low quartz (silica), neutral Li at an interstitial site, supercell of 27 atoms
functional: PBE
largest displacement magnitude among host-lattice atoms: 0.150 Å

TiO2 (P3121), neutral H interstitial, 27-atom cell
functional: PBE
largest displacement magnitude among host-lattice atoms: 0.726 Å

Sn2S3Se (Ima2), neutral H interstitial, 24-atom cell
functional: PBE
largest displacement magnitude among host-lattice atoms: 0.246 Å

TaMoSe$_{4}$ (P-6m2, hexagonal), neutral O at an interstitial site, supercell of 24 atoms
functional: PBE+D3(BJ)
largest displacement magnitude among host-lattice atoms: 0.490 Å